Calculated properties

| Compound | Space group | System | Theory | Remark | Result |
|---|---|---|---|---|---|
| amorphous In-Ga mixed oxide with a molar In-to-Ga ratio of 1:5 | - | Ga atom (bonded to 4 O; 3.81 Å from the defect) at an O vacancy (charge 0; the missing O was bonded to 3 Ga; nearest metals Ga at 1.5 Å, Ga at 1.6 Å, Ga at 2.3 Å, In at 3.1 Å and Ga at 3.4 Å) | r²SCAN | not checked against measurements; a learned potential made the glass; with the core hole its sign may differ | initial-state Ga 1s core-level binding energy shift relative to the Ga average in the defect-free film 0.14 eV; defect-induced initial-state shift in the Ga 1s binding energy of the same atom 0.24 eV |
| gas-phase reaction SnCl3(NEt2) → SnCl3(NHEt) + C2H4 | - | - | PBE0-D3(BJ) | not checked against measurements | ΔrH(298 K) 92.4 kJ/mol; ΔS_rxn at 298 K and 1 bar 168 J/(mol K) |
| non-crystalline SiO2 with 4.1 surface OH groups per square nanometer | - | reaction O-H* + MoOF4 → O-MoF4(OH)*, 1.45 nm² cell | rev-vdW-DF2//r2SCAN+rVV10 | r2SCAN+rVV10 missed its lab check on barriers; one patch of a glass that a learned potential made; the slab has a lower form | activation barrier from the adsorbed state 0.66 eV; E_TS relative to the separated reactants -0.19 eV |
| native oxide of molybdenum, modeled as amorphous MoO3 with 4.1 OH per nm² | - | reaction O-H* + Mo(NtBu)2(NMe2)2 → O-Mo(NtBu)(NHtBu)(NMe2)2* (Mo(NtBu)2(NMe2)2 = bis(tert-butylimido)bis(dimethylamido)molybdenum), 1.46 nm² cell, gas at 10 Pa | transition-state theory on optB88-vdW//r2SCAN+rVV10 | r2SCAN+rVV10 missed its lab check on sticking probabilities; a lower path may exist; an electron probably moves on adsorption; its electronic state is in doubt; one patch of a glass that a learned potential made; the adsorbed molecule is an ion; the product can fall back, so it assumes a further step that takes 1 s; with estimated vibrations | log10 of the net rate per site in s⁻¹ at 150 °C, for this reaction in the absence of competing ones 3.6; log10 of the net rate per site in s⁻¹ at 250 °C, for this reaction in the absence of competing ones 2.0; log10 of the net rate per site in s⁻¹ at 350 °C, for this reaction in the absence of competing ones -1.2; log10 of the net rate per site in s⁻¹ at 450 °C, for this reaction in the absence of competing ones -3.7 |
| wurtzite Al0.75Sc0.25N containing 16.7 at.% gallium relative to total cations | - | stress-free, one quasi-random Al28Sc12Ga8N48 cell, lowest unconstrained path found for polarization reversal in 48 formula units | HSE06 on r2SCAN+rVV10 geometries | not checked against measurements | ferroelectric switching barrier 75.0 meV per formula unit |
| LuNi2Ge2 | I4/mmm, no. 139 | - | PBEsol | - | lattice parameter along the a axis 3.9609 Å; lattice constant c 9.6825 Å |
| amorphous In-Zn oxide (In:Zn = 2:1) | - | In atom (bonded to 6 O; 3.38 Å from the defect) at interstitial H (charge +1; as a hydroxyl; nearest metals In at 2.4 Å, In at 2.7 Å, In at 2.8 Å, In at 2.9 Å and In at 3.3 Å) | r²SCAN | not checked against measurements; a learned potential made the glass; without the cell's charged background, about 0.2 eV higher per unit of positive charge; with the core hole its sign may differ | initial-state In 1s core-level binding energy shift relative to the In average in the defect-free film 0.03 eV; defect-induced initial-state shift in the In 1s binding energy of the same atom -0.02 eV |
| Mo(CO)2 adsorbed on Mo(321) precovered with 10.8 N per nm² | - | 1.11 nm² cell | rev-vdW-DF2 | the surface itself rearranges; the layer rearranges into a higher form than its reference, and a lower one may exist; the layer has a lower arrangement that the search missed; the search may have missed a lower arrangement of the layer | shortest Mo_ads–Mo_surf distance 2.61 Å; r_max(Mo–C), adsorbate-internal bonds 2.06 Å; r_max(C–O), adsorbate-internal bonds 1.16 Å |